Simulation summary

Within PET-OMat-S (machine-learned potential), the (10-10) surface of Y3Ir2AgIn3 (space group P-62m) (6.6 Å film) is found to have a surface energy of 1.13 J m⁻².
tetragonal Nb5W4Al (101) (space group P4/mmm) (thickness t = 12.7 Å) was studied in HSE (remark: doubtful: it includes the strain energy of another functional's geometry), where its surface energy equals 3.31 J m⁻².
orthorhombic WNiSi (001) (space group Pnma) (thickness t = 6.9 Å) was studied in HSE (remark: doubtful: it includes the strain energy of another functional's geometry), where its surface energy equals 2.88 J m⁻².
monoclinic FeNb2O6 (001) (space group C2/m) (thickness t = 6.0 Å) was studied in GGA-PBEsol, where its surface energy equals 0.96 J m⁻².
Within GGA-PBEsol, the (110) surface of Ti2TaIr (space group P4/mmm) (8.7 Å film) is found to have a surface energy of 2.35 J m⁻².
hexagonal KLiS (11-20) (space group P63/mmc) (thickness t = 6.2 Å) was studied in HSE, where its surface energy equals 0.50 J m⁻².
Within SCAN+rVV10, the (001) surface of SrIrIn2 (space group Cmcm) (16.1 Å film) (remark: doubtful: it includes the strain energy of another functional's geometry) is found to have a surface energy of 1.06 J m⁻².
Within HSE03, tetragonal SrMgZn (100) (space group P4/nmm) (thickness t = 9.0 Å) (remark: doubtful: it includes the strain energy of another functional's geometry) is found to have a surface energy of 0.63 J m⁻².
Within r²SCAN, monoclinic Rb2Cu2ZrS4 (010) (space group C2/m) (thickness t = 5.7 Å) is found to have a surface energy of 0.57 J m⁻².
Within GGA-PBEsol, tetragonal InAl2As2Sb (100) (space group I-4m2) (thickness t = 8.5 Å) is found to have a surface energy of 0.63 J m⁻².
trigonal Ba2In6Sn (10-10) (space group P-3m1) (thickness t = 11.7 Å) was studied in r²SCAN, where its surface energy equals 0.45 J m⁻².
The (110) surface of Zr2AuAg (space group P4/mmm) (6.5 Å film) was studied in HSE (remark: doubtful: it includes the strain energy of another functional's geometry), where its surface energy equals 1.39 J m⁻².
Within EAM (force field), tetragonal CoPt4Ni (101) (space group P4/mmm) (thickness t = 10.5 Å) is found to have a surface energy of 2.76 J m⁻².
Within r2SCAN+rVV10, tetragonal Ti4WCo3 (110) (space group P4/mmm) (thickness t = 6.4 Å) is found to have a surface energy of 2.58 J m⁻².
Within GGA-PBEsol, the (001) surface of FeCu8 (space group I4/mmm) (5.3 Å film) (remark: not the ground state) is found to have a surface energy of 1.91 J m⁻².
hexagonal MgScGa (10-10) (space group P63/mmc) (thickness t = 12.3 Å) was studied in HSE12s (remark: doubtful: it includes the strain energy of another functional's geometry), where its surface energy equals 1.67 J m⁻².
Within r2SCAN+rVV10+SOC, tetragonal HfZrAg (100) (space group P4/nmm) (thickness t = 7.7 Å) (remark: doubtful: it includes the strain energy of another functional's geometry) is found to have a surface energy of 1.99 J m⁻².
The (110) surface of rock-salt ScSe (space group Fm-3m) (15.3 Å film) was studied in r²SCAN, where its surface energy equals 0.88 J m⁻².
monoclinic Mg2ZnTe3 (010) (space group Cc) (thickness t = 20.1 Å) was studied in HSE, where its surface energy equals 0.30 J m⁻².
monoclinic Mg2Au2Ag3 (100) (space group C2/m) (thickness t = 8.8 Å) was studied in r²SCAN, where its surface energy equals 1.15 J m⁻².
Within HSE, tetragonal Ca2CuFeO3Se (100) (space group P4/nmm) (thickness t = 5.7 Å) (remark: doubtful: it includes the strain energy of another functional's geometry) is found to have a surface energy of 0.86 J m⁻².
Within PET-OMAD-S (machine-learned potential), rhombohedral InAu2Sb (11-20) (space group R-3m) (thickness t = 4.2 Å) is found to have a surface energy of 0.57 J m⁻².
Within r²SCAN, cubic AgS2 (001) (space group Pa-3) (thickness t = 15.3 Å) is found to have a surface energy of 0.31 J m⁻².
Within r²SCAN, monoclinic Au2Ag8Zn (110) (space group C2/m) (thickness t = 7.8 Å) is found to have a surface energy of 1.09 J m⁻².